## interstitial H in amorphous In-Ga-Zn-O with an In:Ga:Zn atomic ratio of 2:3:1, simulation cell of 174 atoms, sample ID 1
HSE06 (relaxed in HSE06) + transition-state theory with r2SCAN prefactors results
remark: a learned potential made the glass; the activation energy is too high, to judge by measurements
log10 of the diffusivity's Arrhenius prefactor in cm²/s (charge +1, 100 to 400 °C): -0.8

## interstitial H in amorphous Ga-Zn oxide (Ga:Zn = 2:1), 168-atom sample no. 8
DD-PBE0 + transition-state theory with r2SCAN prefactors results
remark: a learned potential made the glass; the activation energy is too high, to judge by measurements
log10 of the diffusivity's Arrhenius prefactor in cm²/s (charge +1, 100 to 400 °C): -1.2